Computed values

NbNaRb2Te4 (space group I-42m, No. 121); r2SCAN+rVV10; distance between the nearest niobium and tellurium atoms 2.63 Å; distance between the nearest sodium and tellurium atoms 3.13 Å; distance between the nearest rubidium and tellurium atoms 3.62 Å
TiSi2O6 (space group C2/c, No. 15); r2SCAN shifted to the HSE06 gap; n(0) 1.80; electronic contribution to the dielectric constant 3.24; RI at 589 nm 1.83; optical birefringence (λ → ∞) 0.085; birefringence at 589 nm 0.096; Abbe's number 34